A (10-10) film of Sc3NiAl3Si2 (about 11 Å thick (on the ordered crystal's own axes), with Y for the outermost Sc) was studied in DFT (PBEsol), where its average nearest-neighbor distance equals 2.579 Å, its thickness between the outermost atoms equals 10.51 Å and its nearest-neighbour distance from a substitution site to the rest of the slab equals 2.805 Å. Cd3HgS4 (Amm2) was studied in r2SCAN meta-GGA, where its crystallographic density D_x equals 5.135 g/cm³, its average nearest-neighbor distance equals 2.518 Å, its lattice parameter a equals 4.212 Å, its cell length b equals 10.08 Å, its unit-cell edge length c equals 10.15 Å and its mean interatomic distance between mercury and its 4 nearest neighbouring atoms equals 2.576 Å. S(In)⁰ (site 2 of 2) in ordered In0.5Ga0.5S0.75Se0.25 (R3m, No. 160) (32-atom simulation cell, with respect to the elemental phases) was studied in DFT-LDA (remark: doubtful: it includes the strain energy of another functional's geometry), where its defect formation energy equals 2.6 eV. Within r2SCAN meta-GGA, Sn(Si)⁰ (site 2 of 7) in GeSi7C7Sn (Cm, No. 8) (48 atoms per supercell) is found to have a mean radial shift ⟨Δr⟩ of the defect's first neighbours (negative if inward) of 0.205 Å and a largest displacement magnitude among host-lattice atoms of 0.218 Å. A (001)-oriented surface of Ba2Si3O8 (P2_1/c, No. 14) (13.9 Å slab) was studied in HSEsol, where its calculated VBM–CBM gap equals 2.6 eV. Within DFT-LDA, Cd(Zn) (site 1 of 6) in InZn3AgS5 (P1, No. 1) (site fraction 1/12) (remark: doubtful: it includes the strain energy of another functional's geometry) is found to have an energy of substitution of 0.4 eV. Ir(Zn) (site 2 of 3) in Mo2Zn3O9 (P2_1/m, No. 11) (site fraction 1/6) was studied in DFT (PBEsol), where its net spin magnetisation per cell equals 1 Bohr magnetons. Within HSE06 hybrid DFT, a (001)-oriented surface of Al3LaO6 (C2/c, No. 15) (8.2 Å slab) is found to have a calculated VBM–CBM gap of 4.8 eV. Within DFT (PBEsol), Sc2PBi (P6_3/mmc, No. 194) is found to have an enthalpy of formation of -1.1 eV/atom. The (110) surface of Li2CaI4 (C2/m) (13.0 Å film) was studied in DFT (PBEsol), where its E_vac − E_VBM equals 6.5 eV. Within DFT-LDA, a 2D sheet of TiHf2Te6 (C2/m, No. 12) (2 monolayers) is found to have a work function of 5.1 eV. Within r2SCAN meta-GGA, a (100)-oriented surface of ordered In0.6Ga0.4P0.2Sb0.8 (Imm2, No. 44) (8.8 Å slab) is found to have an E_surf of 0.4 J m⁻². CuTbSi (P6_3/mmc, No. 194) was studied in DFT (PBEsol), where its lattice parameter a equals 4.096 Å and its unit-cell edge length c equals 7.434 Å. Within optB88-vdW, ordered HgSi0.5Ge0.5S (Pc, No. 7) (remark: doubtful: it includes the strain energy of another functional's geometry) is found to have a ΔH_mix relative to HgGeS (Pmn21) and HgSiS (Pmn21) of 2.663 meV/atom. Within DFT (PBEsol), a neutral Au-on-Zr antisite in Zr4AuGa (P4/mcc) (24-atom cell, from the pure elements) is found to have a defect formation energy of 0.0 eV. Within DFT (PBEsol), a (11-20)-oriented surface of VTaN (P3m1, No. 156) (4.5 Å slab) is found to have a near-Fermi-level density of states (DOS, window half-width ≈ 0.2 eV) of 0.829 states/eV per atom.